r²SCAN gives TiNbN<sub>2</sub> (titanium niobium nitride) [#10] a shortest interatomic distance involving Nb of 2.191 Å.
GGA-PBEsol gives TiNbS<sub>4</sub> (titanium niobium sulfide) [#14] a shortest interatomic distance involving Nb of 2.403 Å.
GGA-PBEsol predicts that NbTi<sub>3</sub>O<sub>8</sub> (niobium titanium oxide) [#10] has a shortest interatomic distance involving Nb of 1.996 Å.
r²SCAN predicts that Nb<sub>2</sub>O<sub>5</sub> (niobium oxide) [#10] has a shortest interatomic distance involving Nb of 1.901 Å.
PBE+D3(BJ) predicts that monoclinic NbTe<sub>2</sub> [#12] has a shortest interatomic distance involving Nb of 2.673 Å.
PBE+D3(BJ) gives NbCl<sub>5</sub> (niobium chloride) [#14] a shortest interatomic distance involving Nb of 2.254 Å.
GGA-PBE gives fergusonite YNbO<sub>4</sub> a shortest interatomic distance involving Nb of 1.862 Å.
GGA-PBEsol predicts that K2TaNbO6 [Fm-3m] (remark: doubtful) has a shortest interatomic distance involving Nb of 1.993 Å.